Task: estimate the HSE06 at r2SCAN's lattice result for a N–Sn defect pair (N_As–Sn_Ga) in cubic AsGa (charge -1, C3v symmetry).
Answer: mean distance from N to 3 Ga neighbours (for the defect's N, 64-site cell, one k-point) 1.947 Å

Q: What does r²SCAN give for N on P's site next to a vacancy of Ga in zinc-blende GaP (F-43m) (charge -3, C3v symmetry)?
A: The mean distance from N to 3 Ga neighbours (for the defect's N, 64-site cell, one k-point) is 1.919 Å and the net spin moment is 0 μB.